DFT results

an interstitial N2 molecule in amorphous InGaZnO4 of low density (5.24 g/cm³), mean over sites beside voids
functional: r2SCAN
remark: a learned potential made the glass; not checked against measurements; a lower hop is often missed; one hop doesn't show how mobile it is; the sites that gave a value needn't be typical
lowest single-hop migration barrier of N2 in charge state 0: 1.69 eV